Calculated properties

[DFT-PBE] PtCo3Fe2 in Cmmm: density of states N(E) averaged over approximately E_F ± 0.2 eV = 0.854 states/eV per atom, spin polarization around the Fermi energy = -64.86 %, maximum spin magnetic moment on a single atom = 2.805 Bohr magnetons